Computed values

DFT-LDA predicts that a sheet of MoSSe (remark: doubtful) has a vacuum work function of 4.64 eV.